Crystal & Space group & System & Functional & Remark & Result \\
\hline
Sc$_2$CrSbO$_8$ & Cmmm & - & HLE16 & - & largest spin moment on one atom 2.242 μB \\
Bi$_2$O$_2$S & Pnnm & - & PET-OMat-S (machine-learned potential) & - & volume 18.4 Å³/atom \\
tavorite-type LiNiSO$_4$F & - & - & PBEsol & - & calculated gap between filled and empty levels 1.227 eV \\
Cu5Sb & - & (010) film, about 8 Å thick & PBEsol & doubtful & density of states within about 0.2 eV of the Fermi level 0.232 states/eV per atom \\